Simulation summary

Within r²SCAN ΔSCF on r²SCAN+rVV10 geometries, an N atom (in Cl3H5HfN3Ti; bonded to 2 H and Hf; donating an H bond to N) of the adsorbed product of the step Hf-N-H* + TiCl4 → Hf-N-TiCl3* + HCl (earlier: HfCl4 binds at N-H and loses Cl as HCl, then NH3 replaces the grafted group's Cl with NH2, releasing HCl (three times)) on β-Si3N4(0001) with 6.0 NH2 and 6.0 NH per nm² (coverage 0.67 per nm²) (remark: its lab check passed, but had no case like this; the product may have lower forms) is found to have a binding energy Eb of the nitrogen 1s level with respect to the vacuum level of the surface without adsorbates (calibrated to one measured line) of 401.02 eV, a N 1s core-level shift with respect to the substrate line of 0.60 eV, a ΔBE_initial(N 1s) vs. substrate peak of 0.07 eV and a ΔBE_final(N 1s) vs. substrate peak of 0.53 eV.